{"formula": "TiSi2O6", "sg": "C2, no. 5", "xc": "PBEsol", "low-frequency dielectric constant": 5.6}
{"formula": "CsSrBi", "sg": "P4/nmm", "xc": "PBEsol", "remark": "doubtful", "low-frequency dielectric constant": 12.6}